formula	space group	system	method	remark	result
shorted metal-ferroelectric-metal structure of Pca2_1 Hf₀.₅Zr₀.₅O₂(111) with Ru(0001) as top and bottom electrodes	-	6 cation planes thick, ordered alloy, hcp Ru strained to fit the film, abrupt single-domain model, polarization counted from cubic fluorite, with Ge in place of all the outermost cations at its top interface, polarized away from the top interface	r2SCAN+rVV10	not checked against measurements	bulk-normalized out-of-plane polarization at the film's midplane 77 %
inward diffusive transport of S at the mixed Si–Ti termination of TiSi(210)	-	axes b < c < a, 1.0 S atoms/nm², from its most stable site up to 2.15 Å deep to that 2.15 to 4.3 Å deep	BEEF-vdW on rescaled rev-vdW-DF2 geometries	not checked against measurements; metastable, as a structure with a displaced host atom lies over 1 eV lower; the saddle leads to a state with a displaced host atom; not the effective barrier, as the route passes a lower minimum that would trap the atom	saddle-point energy relative to the initial site, ZPE not included 1.11 eV
cluster of 3 Zn atoms on a 4H-SiC(0001) surface whose top-layer Si atoms are each terminated by a single H	-	most stable flat-lying geometry	r2SCAN+rVV10	-	closest Zn···Zn contact within the cluster 2.67 angstrom; nearest-neighbor distance to a surface H atom 2.79 angstrom; net atomic charge summed over the cluster, Bader method 0.06 e; net spin magnetisation of the cluster by Hirshfeld partitioning 0.0 μB; adhesion energy of the cluster to the support, without cluster relaxation energy (positive = attractive) 0.44 eV
tantalum diboride	P6/mmm	interstitial Na diffusion	PBEsol on r2SCAN geometries	not checked against measurements	in-plane migration barrier, (001) plane 1.29 eV; migration barrier in all three dimensions 1.98 eV; highest saddle-point energy along the Na diffusion path relative to bulk Na 13.14 eV; energy of the true interstitial relative to the lowest-energy configuration, in which it occupies a host site 1.09 eV; diffusion barrier between interstitial sites, excluding paths that rest on a host atom's site 0.19 eV
rhombohedral perovskite lanthanum aluminate	-	interstitial Ag diffusion, path: the lowest for long-range travel, charge +2	r2SCAN	rough, as the host's stress is far from linear; the supercell may bias an open shell's anisotropy; depends on the cell's size; it may have changed its form; not checked against measurements	migration energy at +1% strain under uniaxial stress along [100], most favorable orientation 1.930 eV
Al₂O₃ film on the Si(001) substrate	-	Al atom (bonded to 5 O at 1.75 to 1.98 Å; 2.5 Å from the defect's centre; 2.0 Å into the amorphous Al2O3 from the interface) at an O vacancy with added 2 H (charge +2; 1.0 Å into the amorphous Al2O3 from the interface) in a stack	PBEsol ΔSCF on HSE06 geometries	atoms' shifts narrowly missed their lab check; one small model of the interface; includes a wider rearrangement of the stack; the passivant doesn't stay bonded at the defect; the frozen core made Al's shifts 12% off in test molecules	E_B(Al 2p, with defect) − E_B(Al 2p, same atom without defect) 0.29 eV; Al 2p ΔBE, initial-state part (with defect minus without, same atom) 0.40 eV; final-state term of ΔE_B(Al 2p) relative to the same atom in the defect-free model -0.11 eV
Ta at the Σ7(321)[1̄11] symmetric tilt GB in fcc Cu	-	replacing Cu, 1.05 solute atoms per nm²	LAK + Landauer transport	the same calculation in r2SCAN missed its lab check on pure metals' clean boundaries; may not be converged	added area-specific resistance vs. the undoped boundary 0.178 fΩ m²; RA product 0.340 fΩ m²; mean electron reflection probability 28.0 %; ballistic Landauer conductance per unit area 0.8224 ×10¹⁵ S/m²
ruthenium	P6₃/mmc	defect pair of silicon and off-center chlorine, each replacing one ruthenium atom,, 96-site cell, d_pair = 3.21 Å, site-to-site distance 2.71 Å, no host neighbors in common, CN(Cl–Ru) = 4	r2SCAN	this method missed its lab check on indium's pairs in Cu and Ag; may include binding to the vacancy beside Cl; the interaction reaches far, so further shells and periodic images may matter	binding energy (positive for attraction) 0.212 eV